CuNiSi$_{2}$Y (I-4m2) / HSE06 / near-Fermi-level density of states (DOS, window half-width ≈ 0.2 eV) 0.288 states/eV per atom
Ni$_{4}$Sc$_{5}$Zn (P4/mmm), (101) surface, d$_{slab}$ = 12.4 Å / r²SCAN (remark: doubtful) / near-Fermi-level density of states (DOS, window half-width ≈ 0.2 eV) 0.742 states/eV per atom
Ru$_{3}$Ti$_{5}$, thin (110)-oriented layer, ca. 9 Å thick, outermost ruthenium exchanged for iron / r²SCAN / near-Fermi-level density of states (DOS, window half-width ≈ 0.2 eV) 0.692 states/eV per atom
Ag$_{3}$In$_{3}$Mg (R-3), (0001) surface, d$_{slab}$ = 11.1 Å / r²SCAN (remark: doubtful) / near-Fermi-level density of states (DOS, window half-width ≈ 0.2 eV) 0.352 states/eV per atom
CaGa$_{3}$Zn (I4mm), (100) surface, d$_{slab}$ = 6.2 Å / HSEsol / near-Fermi-level density of states (DOS, window half-width ≈ 0.2 eV) 0.339 states/eV per atom
Sc2TiMnSi2 (P-4m2), (001) surface, 14.1 Å film / PBEsol / near-Fermi-level density of states (DOS, window half-width ≈ 0.2 eV) 0.875 states/eV per atom / spin polarization near the Fermi level -7.06 % / maximum atom-resolved spin moment 1.594 μ_B
Co$_{2}$NiSi$_{5}$Ta (P3m1), (11-20) surface, d$_{slab}$ = 5.7 Å / TASK / near-Fermi-level density of states (DOS, window half-width ≈ 0.2 eV) 0.464 states/eV per atom
Al$_{5}$Fe$_{2}$Ti (I4/mmm) / PBEsol (remark: doubtful: it relaxed to a cell whose proportions differ from the given one's by over 8%) / near-Fermi-level density of states (DOS, window half-width ≈ 0.2 eV) 0.884 states/eV per atom / spin polarization near the Fermi level -34.97 % / shear modulus (VRH average) 72.42 GPa / Hill-averaged Young's modulus 183.9 GPa / single-crystal elastic constant C11 251.8 GPa / single-crystal elastic constant C12 47.96 GPa